crystal, symmetry, system, functional, remark, A(⁹¹Zr) principal value (smallest in magnitude) [MHz], ⁹¹Zr principal hyperfine coupling constant of intermediate magnitude [MHz], largest-magnitude principal value of the ⁹¹Zr hyperfine tensor [MHz]
monoclinic ZrO2, -, "Sr–F defect pair (SrZr–FO), charge 0, spin 1/2, on the O site with 3 Zr at a mean 2.09 Å, about C1 symmetry, nucleus: Zr with 7 O at 2.04 to 2.31 Å, 3.94 Å from the atom with the most spin", DFT-HSE06, this charge is never the stable one; the isotropic part is numerically unsure by about 3 MHz; the isotropic part lacks core polarization, -5.03, -5.14, -16.7
ordered Hf0.5Zr0.5O2, Pc, "Y–Mg defect pair (YHf–MgHf), polar orthorhombic phase, Hf and Zr in alternate (001) planes, charge 0, spin 1/2, about C1 symmetry, nucleus: Zr with 7 O at 2.05 to 2.27 Å, 2.09 Å from the atom with the most spin", DFT-HSE06, "a lower, rearranged state exists; the isotropic part is numerically unsure by about 3 MHz; the isotropic part lacks core polarization", 13.2, 13.9, 14.9